Calculated properties

| Compound | Symmetry | Case | Theory | Remark | Result | lab value |
|---|---|---|---|---|---|---|
| 1T-titanium disulfide | - | +3.38% shear strain between [11-20] and [1-100] | SCAN+rVV10 | - | density of states within about 0.2 eV of the Fermi energy 0.063 states/eV per atom; E_strain 4.799 meV per atom; shear stress σs 2.254 GPa | - |
| AgTiHf | P4/nmm | - | vdW-DF-cx | - | density of states within about 0.2 eV of the Fermi energy 0.707 states/eV per atom | - |
| ZrRhPt | P63/mmc | on the lattice of TiRhPt | DFT-r2SCAN | - | density of states within about 0.2 eV of the Fermi energy 0.494 states/eV per atom; direction-averaged ωp 4.001 eV; intraband plasma frequency ωp (E ∥ ab) 3.704 eV; c-axis unscreened plasma energy 4.538 eV; ⟨ρλ⟩ (orientational average) 14.21 10⁻¹⁶ Ω m²; in-plane ρλ product 18.54 10⁻¹⁶ Ω m² | - |
| InAuBaGe2 | I4mm | - | DFT-r2SCAN | - | density of states within about 0.2 eV of the Fermi energy 0.354 states/eV per atom; direction-averaged ωp 5.375 eV; intraband plasma frequency ωp (E ∥ ab) 5.930 eV; c-axis unscreened plasma energy 4.041 eV; ⟨ρλ⟩ (orientational average) 16.57 10⁻¹⁶ Ω m²; in-plane ρλ product 14.04 10⁻¹⁶ Ω m² | - |
| ScNiZn4 | P-6m2 | on the lattice of YNiZn4 | AM05 | - | density of states within about 0.2 eV of the Fermi energy 0.581 states/eV per atom | - |
| Zr2S2SeTe | P3m1 | - | DFT (LDA) | - | density of states within about 0.2 eV of the Fermi energy 0.246 states/eV per atom | - |
| AgPdY2 | P4/mmm | - | HSE03 | - | density of states within about 0.2 eV of the Fermi energy 0.605 states/eV per atom | - |
| InSc3O | Pm-3m | - | DFT (LDA) | - | density of states within about 0.2 eV of the Fermi energy 0.592 states/eV per atom | - |
| GaRu2Sc | Fm-3m | - | AM05 | - | density of states within about 0.2 eV of the Fermi energy 1.175 states/eV per atom; avg. Fermi velocity vF 3.305 10⁵ m/s | - |
| ZrHfN2 | I41/amd | - | DFT-r2SCAN | - | density of states within about 0.2 eV of the Fermi energy 0.296 states/eV per atom | - |
| IrPt | Pmmn | - | HISS | - | density of states within about 0.2 eV of the Fermi energy 0.698 states/eV per atom; avg. Fermi velocity vF 5.505 10⁵ m/s | - |
| HgZnPb2Bi4 | I-4 | - | vdW-DF3-opt2 | - | density of states within about 0.2 eV of the Fermi energy 0.254 states/eV per atom | - |
| Sn2Al3RuY3 | P-62m | on the lattice of Sc3RuAl3Sn2 | HISS | - | density of states within about 0.2 eV of the Fermi energy 0.198 states/eV per atom | - |
| AlWTaTi | F-43m | - | DFT (LDA) | doubtful: the average over energy may be far from the value at the Fermi level itself, and can even change the other way | density of states within about 0.2 eV of the Fermi energy 0.374 states/eV per atom | - |
| SnPt2Sc | I4/mmm | - | DFT-r2SCAN | - | density of states within about 0.2 eV of the Fermi energy 0.475 states/eV per atom; avg. Fermi velocity vF 6.644 10⁵ m/s; direction-averaged ωp 5.822 eV; intraband plasma frequency ωp (E ∥ ab) 5.652 eV; c-axis unscreened plasma energy 6.147 eV; ⟨ρλ⟩ (orientational average) 10.43 10⁻¹⁶ Ω m² | - |
| NiCoMn2Y2Ge4 | C222 | - | HISS | - | density of states within about 0.2 eV of the Fermi energy 0.183 states/eV per atom; electron spin polarization in an energy window around EF -10.56 %; largest local spin magnetic moment μ_spin 4.224 Bohr magnetons | - |
| Zn5Au | P-62m | -1% biaxial strain in the (0001) plane | DFT-r2SCAN | - | density of states within about 0.2 eV of the Fermi energy 0.177 states/eV per atom; E_strain 1.951 meV per atom; avg. in-plane stress (+ = tension) -1.962 GPa | - |
| Mo2W3Ta | Cmm2 | - | HISS | - | density of states within about 0.2 eV of the Fermi energy 0.311 states/eV per atom | - |
| TiAl3-type Pt3V | - | +1% biaxial strain in the (100) plane | DFT-HSE06 | - | density of states within about 0.2 eV of the Fermi energy 0.601 states/eV per atom; electron spin polarization in an energy window around EF 54.06 %; largest local spin magnetic moment μ_spin 1.929 Bohr magnetons; E_strain 2.925 meV per atom; avg. in-plane stress (+ = tension) 2.983 GPa | unstrained Pt3V (phase not stated): ordered moment = 1 μB (for V, 1.7 K, atomically ordered) |
| hexagonal zirconium monoxide | - | - | DFT (LDA) | - | density of states within about 0.2 eV of the Fermi energy 0.056 states/eV per atom | - |
| Cu2LaGeSi | I4mm | - | HSE12s | - | density of states within about 0.2 eV of the Fermi energy 0.242 states/eV per atom | - |
| Sc4B2SbTe | P-6m2 | - | DFT-r2SCAN | - | density of states within about 0.2 eV of the Fermi energy 0.739 states/eV per atom | - |
| RhIrMoW | Pmmm | - | DFT-r2SCAN | - | density of states within about 0.2 eV of the Fermi energy 0.459 states/eV per atom; avg. Fermi velocity vF 7.385 10⁵ m/s; direction-averaged ωp 7.118 eV; ⟨ρλ⟩ (orientational average) 8.112 10⁻¹⁶ Ω m² | - |
| LaRu3B2 | P6/mmm | - | optB88-vdW | - | density of states within about 0.2 eV of the Fermi energy 0.660 states/eV per atom | - |